We ran B2GP-PLYP-D3(BJ)//ωB97X-D3(BJ) on the gas-phase dissociative electron attachment e⁻ + LiF → Li⁻ + F (remark: not checked against measurements) and found that its thermodynamic threshold (T = 0 K) is 5.39 eV.
We ran PBE0-D3(BJ)//ωB97X-D3(BJ) on the gas-phase dissociative electron attachment e⁻ + Ru(EtCp)Me → Ru(EtCp) + CH3⁻ (remark: not checked against measurements) and found that its thermodynamic threshold (T = 0 K) is 3.01 eV.
When the polar dissociation of an isolated MgCl(SH) molecule to MgCl⁺ and SH⁻ by electron impact is calculated with r2SCAN-D4//ωB97X-D3(BJ) (remark: not checked against measurements), the thermodynamic threshold (T = 0 K) is 9.00 eV.
When the gas-phase ion-pair formation e⁻ + MgEt(NH2) → Mg(NH2)⁻ + C2H5⁺ + e⁻ is calculated with CCSD(T)//ωB97X-D3(BJ) (remark: not checked against measurements), the thermodynamic threshold (T = 0 K) is 9.45 eV.
We ran B2GP-PLYP-D3(BJ)//ωB97X-D3(BJ) on O atom elimination from SbO(OH)2 upon gas-phase electron capture to leave the Sb(OH)2⁻ anion (remark: not checked against measurements) and found that its thermodynamic threshold (T = 0 K) is 2.15 eV.
When the appearance of Cl⁺ from gaseous SnCl4 under electron impact (co-products: SnCl3 + 2 e⁻) is calculated with PBE0-D3(BJ)//ωB97X-D3(BJ) (remark: not checked against measurements), the thermodynamic threshold (T = 0 K) is 16.45 eV.
We ran ωB97M-V//ωB97X-D3(BJ) on the gas-phase ion-pair formation e⁻ + AlH(NHMe) → AlH⁻ + NHMe⁺ (rearranged) + e⁻ (remark: not checked against measurements) and found that its thermodynamic threshold (T = 0 K) is 8.48 eV.
When the gas-phase ion-pair formation e⁻ + AlMe(iBu) → Al(iBu)⁺ + CH3⁻ + e⁻ is calculated with PBE0-D3(BJ)//ωB97X-D3(BJ) (remark: not checked against measurements), the thermodynamic threshold (T = 0 K) is 9.14 eV.
We ran PBE0-D3(BJ)//ωB97X-D3(BJ) on the gas-phase ion-pair formation e⁻ + ZnEt2(thf) → ZnEt(thf)⁺ + C2H5⁻ + e⁻ (thf: tetrahydrofuran) (remark: not checked against measurements) and found that its thermodynamic threshold (T = 0 K) is 8.03 eV.
When the gas-phase ion-pair formation e⁻ + GaH2(NEtMe) → GaH(NEtMe)⁺ + H⁻ + e⁻ is calculated with ωB97M-V//ωB97X-D3(BJ) (remark: not checked against measurements), the thermodynamic threshold (T = 0 K) is 8.97 eV.
When Cl atom elimination from HfFCl3 upon gas-phase electron capture to leave the HfFCl2⁻ anion is calculated with CCSD(T)//ωB97X-D3(BJ) (remark: not checked against measurements), the thermodynamic threshold (T = 0 K) is 3.79 eV.
When the appearance of Cl⁺ from gaseous IrOCl4 under electron impact (co-products: IrOCl3 + 2 e⁻) is calculated with CCSD(T)//ωB97X-D3(BJ) (remark: not checked against measurements; some of this molecule's thresholds have a large triples correction), the thermodynamic threshold (T = 0 K) is 14.22 eV.
We ran B2GP-PLYP-D3(BJ)//ωB97X-D3(BJ) on the gas-phase dissociative electron attachment e⁻ + Mo(EtCp)2H2 → Mo(EtCp)2H + H⁻ (remark: not checked against measurements) and found that its thermodynamic threshold (T = 0 K) is 2.38 eV.
We ran PBE0-D3(BJ)//ωB97X-D3(BJ) on the gas-phase dissociative electron attachment e⁻ + CoFCl2 → CoCl2⁻ + F (remark: not checked against measurements) and found that its thermodynamic threshold (T = 0 K) is 0.43 eV.
When the gas-phase dissociative ionization e⁻ + PH2Ph → PHPh + H⁺ + 2 e⁻ is calculated with CCSD(T)//ωB97X-D3(BJ) (remark: not checked against measurements), the thermodynamic threshold (T = 0 K) is 16.85 eV.
We ran r2SCAN-D4//ωB97X-D3(BJ) on H atom elimination from IrH(CO)3 upon gas-phase electron capture to leave the Ir(CO)3⁻ anion (remark: not checked against measurements) and found that its thermodynamic threshold (T = 0 K) is 0.53 eV.
We ran r2SCAN-D4//ωB97X-D3(BJ) on the gas-phase dissociative ionization e⁻ + ZnEt(SMe) → Zn(SMe)⁺ + C2H5 + 2 e⁻ (remark: not checked against measurements) and found that its thermodynamic threshold (T = 0 K) is 10.51 eV.
We ran B2GP-PLYP-D3(BJ)//ωB97X-D3(BJ) on the gas-phase dissociative electron attachment e⁻ + AsCl2(OtBu) → AsCl(OtBu) + Cl⁻ (remark: not checked against measurements) and found that its thermodynamic threshold (T = 0 K) is -0.24 eV.
When the electron-attachment-induced cleavage of vapor-phase HfF(NH3) into neutral Hf(NH3) and the atomic fluorine anion is calculated with ωB97M-V//ωB97X-D3(BJ) (remark: not checked against measurements), the thermodynamic threshold (T = 0 K) is 3.86 eV.
When the gas-phase dissociative electron attachment e⁻ + Hf(NH2)(NMe2) → Hf(NMe2) + NH2⁻ is calculated with PBE0-D3(BJ)//ωB97X-D3(BJ) (remark: not checked against measurements), the thermodynamic threshold (T = 0 K) is 3.79 eV.
We ran r2SCAN-D4//ωB97X-D3(BJ) on the electron-attachment-induced cleavage of vapor-phase MoClI into neutral MoCl and the atomic iodine anion (remark: not checked against measurements) and found that its thermodynamic threshold (T = 0 K) is -0.32 eV.
When the ionizing electron–Zr(SH)2 collision producing Zr(SH) + SH⁺ + 2e in the gas phase is calculated with PBE0-D3(BJ)//ωB97X-D3(BJ) (remark: not checked against measurements; a ground state's spin is unsure), the thermodynamic threshold (T = 0 K) is 14.39 eV.
When Br atom elimination from RuClBr upon gas-phase electron capture to leave the RuCl⁻ anion is calculated with r2SCAN-D4//ωB97X-D3(BJ) (remark: not checked against measurements), the thermodynamic threshold (T = 0 K) is 2.18 eV.
When the gas-phase dissociative ionization e⁻ + CuO2 → CuO + O⁺ + 2 e⁻ is calculated with ωB97M-V//ωB97X-D3(BJ) (remark: not checked against measurements; unsure, as CCSD(T) disagrees; the double hybrid and the other functionals disagree; a ground state's spin is unsure), the thermodynamic threshold (T = 0 K) is 16.32 eV.
We ran B2GP-PLYP-D3(BJ)//ωB97X-D3(BJ) on the gas-phase dissociative electron attachment e⁻ + SeCl(NMe2) → SeCl⁻ + NMe2 (remark: not checked against measurements) and found that its thermodynamic threshold (T = 0 K) is -0.01 eV.
We ran PBE0-D3(BJ)//ωB97X-D3(BJ) on the reaction FeCl2(CO)4(g) + e⁻ → FeCl(CO)4⁺(g) + Cl(g) + 2e⁻ (remark: not checked against measurements; a ground state's spin is unsure) and found that its thermodynamic threshold (T = 0 K) is 10.63 eV.
When the gas-phase dissociative electron attachment e⁻ + Mo(NtBu)2(NMe2)2 → Mo(NtBu)(NMe2)2 + NtBu⁻ is calculated with ωB97M-V//ωB97X-D3(BJ) (remark: not checked against measurements; a ground state's spin is unsure), the thermodynamic threshold (T = 0 K) is 4.41 eV.
We ran ωB97M-V//ωB97X-D3(BJ) on the gas-phase dissociative ionization e⁻ + CaBr2 → CaBr⁺ + Br + 2 e⁻ (remark: not checked against measurements) and found that its thermodynamic threshold (T = 0 K) is 10.27 eV.
When the gas-phase DI process e⁻ + ZnH(NH2) → 2e⁻ + ZnH⁺ + NH2 is calculated with B2GP-PLYP-D3(BJ)//ωB97X-D3(BJ) (remark: not checked against measurements), the thermodynamic threshold (T = 0 K) is 11.47 eV.
We ran CCSD(T)//ωB97X-D3(BJ) on dissociative attachment (e + VCl → V⁻ + Cl, gas phase) (remark: not checked against measurements) and found that its thermodynamic threshold (T = 0 K) is 3.77 eV.
We ran ωB97M-V//ωB97X-D3(BJ) on the reaction WSCl4(g) + e⁻ → WCl4⁺(g) + S(g) + 2e⁻ (remark: not checked against measurements) and found that its thermodynamic threshold (T = 0 K) is 11.97 eV.
We ran B2GP-PLYP-D3(BJ)//ωB97X-D3(BJ) on the gas-phase dissociative ionization e⁻ + Fe(CO)4(NCMe) → Fe(CO)3(NCMe) + CO⁺ + 2 e⁻ (NCMe: acetonitrile) (remark: not checked against measurements; the double hybrid and the other functionals disagree; spin-contaminated) and found that its thermodynamic threshold (T = 0 K) is 17.19 eV.